First-principles data

Cl atom transfer from adsorbed WO2Cl2 to the Si-terminated (112) surface of tetragonal WSi2, leaving WO2Cl* by RPBE//rev-vdW-DF2 (remark: this method puts whole depositions too far uphill) -> reaction energy for separately adsorbed reactants and products -1.07 eV
adsorbate-free Y2O3(111) (bixbyite), ligand transfer O* + Hacac → O-H* + acac*, which hands acac to a top Y atom (originally bonded to 5 O), surface unit cell of 1.94 nm² by rev-vdW-DF2//r2SCAN+rVV10 (remark: not checked against measurements) -> pre-reaction adsorption energy, negative for a bound state -1.40 eV, reaction energy relative to the separated reactants -2.21 eV, reaction energy (from the separated reactants to the product, in the surface's lowest form found) -2.82 eV
amorphous In-Ga-Zn oxide (In:Ga:Zn = 1:3:2), Zn atom (bonded to 4 O; to 5 O without the defect; 2.53 Å from the defect) at an O vacancy (charge +2; the missing O was bonded to 2 In, 1 Ga and 1 Zn; nearest metals In at 2.1 Å, Ga at 2.2 Å, Zn at 2.5 Å, Zn at 3.6 Å and In at 3.6 Å) by LAK on r2SCAN geometries (remark: such values missed their lab check; a learned potential made the glass) -> ⁶⁷Zn quadrupole coupling C_Q (eQV_zz/h) 17.9 MHz
amorphous HfO2 film surface with an areal OH density of 6.7/nm², reaction O-H* + HfCp(NMe2)3 → O-Hf(C5H5)(NMe2)2* + HNMe2 (HfCp(NMe2)3 = (cyclopentadienyl)tris(dimethylamido)hafnium) at a full inhibitor layer of butylamine (bound by BuNH2 + OH* → C4H10N* + H2O; 4.2 per nm²), in-plane cell area 1.19 nm², pressure of the gas 10 Pa by transition-state theory on optB88-vdW//r2SCAN+rVV10 (remark: not checked against measurements; a higher saddle may lie on the way; from a constrained structure, not a true saddle; one patch of a glass that a learned potential made; the true top may be higher; with estimated vibrations) -> base-10 logarithm of the unimolecular rate constant from the adsorbed state in s⁻¹ at 250 °C -21.6
elementary step Al(CH3CH(CH2)CH3)Cl2* → Cl* + Al(CH3CH(CH2)CH3)Cl* on the Al termination of Al3Ta(110) by optB88-vdW//rev-vdW-DF2 (remark: this method puts whole depositions too far uphill) -> reaction energy for separately adsorbed reactants and products 0.49 eV
gas-phase dissociative ionization e⁻ + Si(vinyl)Cl → Si(vinyl)⁺ + Cl + 2 e⁻ by PBE0-D3(BJ)//ωB97X-D3(BJ) (remark: not checked against measurements) -> thermochemical reaction threshold ΔE(0 K) 11.32 eV
low quartz (SiO2), Br_O defect, N↑ − N↓ equivalent to 1 μB at q = 0 and 0 μB at q = -1 by HISS -> mass-weighted structural difference ΔQ = (Σ m_i ΔR_i²)^½ between charge states 0 and -1 7.50 amu^½ Å, maximum atomic displacement between charge states 0 and -1 0.56 Å
gas-phase DEA reaction TeF2 + e⁻ → TeF⁻ + F by CCSD(T)//ωB97X-D3(BJ) (remark: not checked against measurements) -> thermochemical reaction threshold ΔE(0 K) 1.57 eV